DFT results

At the DFT-LDA level, a neutral Al vacancy (site 3 of 3) in InAl3As4 (P3m1) (32-atom cell, from the pure elements) (remark: doubtful: it includes the strain energy of another functional's geometry) shows a formation enthalpy of 3.97 eV. According to HSE06 hybrid DFT, a neutral interstitial C atom in Ta3Ge2 (#127) (supercell of 30 atoms, under germanium-rich conditions) (remark: doubtful: it includes the strain energy of another functional's geometry) has a formation enthalpy of 0.94 eV. According to r2SCAN+D3(BJ), neutral Al on the Ag site (site 1 of 3) in Au2Ag5Al (#55) (32-atom supercell, elemental reference states) has a formation enthalpy of -0.16 eV. At the DFT (PBEsol) level, a neutral Ti vacancy in MgLu2TiO6 (P21/c) (40-atom cell, from the pure elements) shows a formation enthalpy of 15.33 eV.